First-principles data

r2SCAN predicts that tetragonal Pr2MgNi2(110) surface (P4/mbm) (NM calculation) has a work function Φ of 3.1 eV.
HSE06+D3 gives monoclinic TlPb2O2Br (P21/m) a formation enthalpy of -0.9 eV per atom.
HSE (33% exact exchange) defect energies in mass action predicts that SnSe:Na (N_Na = 10^19.83 cm⁻³, T_growth = 700 °C, anion share = 1) has a log10 of the free hole concentration p in cm⁻³ of 20.01, a log10 of the compensating charge concentration in cm⁻³ of 16.91, a log₁₀ solid solubility (cm⁻³) of 20.07 and a supersaturation Δμ of -0.0785 eV.
HSE06 predicts that monoclinic Cs4S5 (Cm) has a theoretical direct gap Eg^dir of 2.63 eV.
HSE06+D3 gives orthorhombic TaTeF2 (Immm) a formation enthalpy of -2.0 eV per atom.
r2SCAN gives cubic Pt2ZrIn(111) surface (Fm-3m) a work function Φ of 4.5 eV.
Experiment gives HfGeTe (P4/nmm) a density of 9.88 g/cm³ (tetragonal, X-ray density). r2SCAN+rVV10 predicts that tetragonal HfGeTe (P4/nmm) has a density of 9.91 g/cm^3, a decomposition energy (negative if stable) of 14 meV atom⁻¹, a cohesion energy of 5.18 eV per atom and a total density of states (TDOS) at EF of 0.12 per eV per atom.
PBEsol gives Si: silicon with 1 O and 1 H added, and 1 Si removed, in charge state −1, structure 44b5a0 an E − E_start of -0.11 eV.
r2SCAN predicts that tetragonal KLaBe4N4 (P4/mcc) has a formation enthalpy of -1.1 eV per atom.
PBE (five facets) predicts that ZrN (B1) for N richness = 0.2 has a {100} facet exposure percentage of 100 %, a mean work function of 2.32 eV and a work-function variation of 0 meV.
r2SCAN predicts that tetragonal Mo4ZnB4 (P-4m2) has an average volume per atom of 11 Å^3/atom.
r2SCANh predicts that AgPaTe3 (Cmcm) has a total magnetic moment per atom of 0.0 μB per atom.
r2SCAN gives rhombohedral PbSbO3Cl (R-3) a conduction-band effective mass of 0.51 mₑ.
r2SCAN predicts that rhombohedral RbBiRh2O6 (R-3) has a theoretical VBM–CBM gap of 1.2 eV.
Experimentally, RbLuO2 (R-3m) has a density of 7.6 g/cm³. r2SCAN gives rhombohedral RbLuO2 (R-3m) a density of 7.47 g/cm^3, a decomposition energy (negative if stable) of -98 meV atom⁻¹ and a cohesion energy of 5.64 eV per atom.
HSE06 gives monoclinic germanous oxide (P21/c) a theoretical direct gap Eg^dir of 2.53 eV.